Calculated properties

| Crystal | Symmetry | System | Method | Remark | Result |
|---|---|---|---|---|---|
| TeAsBr | P21/m | - | rev-vdW-DF2 | - | direction-averaged hole mass mh (harmonic mean) 0.787 m0; Hill shear modulus 12.23 GPa; VRH Young's modulus 31.30 GPa; ΔE (vs. C2/m phase) -6.22 meV atom⁻¹; Poisson's ratio (Voigt–Reuss–Hill average) 0.279 |
| C10H11NTe | P-1 | pressurized to 4 GPa | r2SCAN+D4+SOC | doubtful | direction-averaged hole mass mh (harmonic mean) 1.684 m0 |
| MnBeSe2 | I-42d | - | BEEF-vdW | not the ground state | direction-averaged hole mass mh (harmonic mean) 0.435 m0; largest local spin magnetic moment μ_spin 4.342 μB |
| Hg2Cd4S3Se3 | P3m1 | - | TASK | - | direction-averaged hole mass mh (harmonic mean) 0.305 m0 |